{"compound": "Si3GeSn2", "space_group": "P3m1", "system": "neutral silicon vacancy (site 6 of 6), supercell size: 36 atoms", "method": "r2SCAN", "remark": "doubtful: a label or description may not fit the structure that was computed", "DOS near E_F (about ±0.4 eV) [states/eV per atom]": 0.208}
{"compound": "intermetallic Rb5Hg19", "space_group": "I4/m", "system": "neutral rubidium vacancy (16-fold site), supercell size: 24 atoms", "method": "v2-sregTM", "DOS near E_F (about ±0.4 eV) [states/eV per atom]": 0.353}
{"compound": "GeSi12C3", "space_group": "Cm", "system": "aluminum at the carbon position (site 1 of 3), 1 in every 6 substituted", "method": "LDA", "DOS near E_F (about ±0.4 eV) [states/eV per atom]": 0.148}
{"compound": "intermetallic Pt12PdIn3", "space_group": "P4/mmm", "system": "cadmium at the indium position (site 1 of 2), 1 in every 6 substituted", "method": "PBEsol", "DOS near E_F (about ±0.4 eV) [states/eV per atom]": 0.847}
{"compound": "intermetallic Nb3Mo5", "space_group": "Im-3m", "method": "PBEsol", "DOS near E_F (about ±0.4 eV) [states/eV per atom]": 0.551}
{"compound": "intermetallic PtAu7", "space_group": "Fm-3m", "system": "neutral gold interstitial, supercell size: 32 atoms", "method": "optB88-vdW", "DOS near E_F (about ±0.4 eV) [states/eV per atom]": 0.288}
{"compound": "intermetallic AgRh3Ni3Pt2", "space_group": "Cm", "method": "vdW-DF-cx", "DOS near E_F (about ±0.4 eV) [states/eV per atom]": 1.597, "DOS spin polarization near E_F [%]": -17.31, "maximum local spin moment [Bohr magnetons]": 0.639}
{"compound": "calcium nickel zinc phosphide Ca2Ni4ZnP3", "space_group": "C222", "method": "HSE12s", "DOS near E_F (about ±0.4 eV) [states/eV per atom]": 0.345}
{"compound": "intermetallic Mg3Zr2", "space_group": "R-3m", "method": "MS1", "DOS near E_F (about ±0.4 eV) [states/eV per atom]": 0.743}
{"compound": "vanadium platinum nitride V3PtN", "space_group": "Pm-3m", "method": "r2SCAN", "DOS near E_F (about ±0.4 eV) [states/eV per atom]": 0.908}
{"compound": "intermetallic RuIr3", "space_group": "Pm-3m", "system": "copper at the iridium position, 1 in every 24 substituted", "method": "HSEsol", "DOS near E_F (about ±0.4 eV) [states/eV per atom]": 0.658}
{"compound": "Sc2MoGa5", "space_group": "I4mm", "method": "PBEsol", "DOS near E_F (about ±0.4 eV) [states/eV per atom]": 0.431}
{"compound": "A-site-ordered perovskite SrFe4Cu3O12", "system": "silver at the copper position, 1 in every 6 substituted", "method": "r2SCAN+rVV10", "remark": "doubtful", "DOS near E_F (about ±0.4 eV) [states/eV per atom]": 0.249, "DOS spin polarization near E_F [%]": 10.33, "net spin magnetization integrated over the cell [Bohr magnetons]": 27.05, "maximum local spin moment [Bohr magnetons]": 3.313}
{"compound": "intermetallic CaMg3Al8", "space_group": "P3m1", "system": "germanium at the aluminum position (site 4 of 4), 1 in every 24 substituted", "method": "HSE06", "DOS near E_F (about ±0.4 eV) [states/eV per atom]": 0.368}
{"compound": "intermetallic TiCoNi2Al4", "space_group": "P4/mmm", "system": "neutral interstitial hydrogen, supercell size: 32 atoms", "method": "HSEsol", "DOS near E_F (about ±0.4 eV) [states/eV per atom]": 0.323}
{"compound": "A15 Mo3Ge", "system": "zinc at the molybdenum position, 1 in every 24 substituted", "method": "WC", "DOS near E_F (about ±0.4 eV) [states/eV per atom]": 0.532}
{"compound": "D019 Ni3In", "system": "arsenic at the nickel position, 1 in every 18 substituted", "method": "HSE06", "DOS near E_F (about ±0.4 eV) [states/eV per atom]": 0.328, "DOS spin polarization near E_F [%]": -16.65, "maximum local spin moment [Bohr magnetons]": 0.810}
{"compound": "intermetallic Ti2WAl", "space_group": "Fm-3m", "method": "sX-LDA", "remark": "doubtful: the average over energy may be far from the value at the Fermi level itself, and can even change the other way", "DOS near E_F (about ±0.4 eV) [states/eV per atom]": 0.525}
{"compound": "HfTiPd4Al2", "space_group": "P-6m2", "system": "Ge substituting for Al, 1 in 8", "method": "HSE12s", "DOS near E_F (about ±0.4 eV) [states/eV per atom]": 0.435}
{"compound": "Sc3Cu3SiGe2", "space_group": "P31m", "system": "zinc at the copper position, 1 in every 9 substituted", "method": "HSE06", "DOS near E_F (about ±0.4 eV) [states/eV per atom]": 0.172}
{"compound": "Mg3Y3Ag2Zn", "space_group": "P31m", "system": "neutral Zn-on-Ag antisite, 27-atom cell", "method": "PBEsol", "DOS near E_F (about ±0.4 eV) [states/eV per atom]": 0.778}
{"compound": "tantalum tungsten tin sulfide Ta2WSnS8", "space_group": "P1", "system": "phosphorus at the sulfur position (site 4 of 8), 1 in every 16 substituted", "method": "optB88-vdW", "DOS near E_F (about ±0.4 eV) [states/eV per atom]": 0.321}
{"compound": "intermetallic PtCu3", "space_group": "I4/mmm", "system": "palladium at the copper position (site 2 of 2), 1 in every 24 substituted", "method": "HSE12s", "DOS near E_F (about ±0.4 eV) [states/eV per atom]": 0.240}
{"compound": "Sc5Ni2Sn", "space_group": "Fmmm", "method": "r2SCAN", "DOS near E_F (about ±0.4 eV) [states/eV per atom]": 1.082}
{"compound": "lanthanum platinum germanide La3Pt4Ge4", "space_group": "Immm", "system": "neutral platinum interstitial, supercell size: 33 atoms", "method": "r2SCAN+SOC", "DOS near E_F (about ±0.4 eV) [states/eV per atom]": 0.533}
{"compound": "uranium ruthenium boride URuB4", "space_group": "Cmmm", "system": "neutral boron vacancy (site 2 of 3), supercell size: 24 atoms", "method": "PBEsol", "DOS near E_F (about ±0.4 eV) [states/eV per atom]": 0.932, "DOS spin polarization near E_F [%]": 23.36, "net spin magnetization integrated over the cell [Bohr magnetons]": 2.759, "maximum local spin moment [Bohr magnetons]": 0.581}
{"compound": "MoSn3S4Te4", "space_group": "Cm", "method": "r2SCAN+SOC", "DOS near E_F (about ±0.4 eV) [states/eV per atom]": 0.464}
{"compound": "Pd3AuTe8", "space_group": "C2/m", "system": "neutral Au-on-Pd antisite (site 2 of 2), 36-atom cell", "method": "HISS", "DOS near E_F (about ±0.4 eV) [states/eV per atom]": 0.401}
{"compound": "intermetallic LaPd6Bi", "space_group": "P4/mmm", "method": "BLYP", "DOS near E_F (about ±0.4 eV) [states/eV per atom]": 0.368}
{"compound": "intermetallic MnFeAl4", "space_group": "P4/mmm", "method": "MS-B86bl", "DOS near E_F (about ±0.4 eV) [states/eV per atom]": 0.262, "DOS spin polarization near E_F [%]": -70.42, "maximum local spin moment [Bohr magnetons]": 1.126}
{"compound": "niobium boride Nb3B2", "space_group": "P4/mbm", "system": "molybdenum at the niobium position (6-fold site), 1 in every 18 substituted", "method": "PBEsol", "DOS near E_F (about ±0.4 eV) [states/eV per atom]": 0.301}
{"compound": "YNi2GeP", "space_group": "I4mm", "system": "As substituting for Ge, 1 in 5", "method": "HSE06", "DOS near E_F (about ±0.4 eV) [states/eV per atom]": 0.295}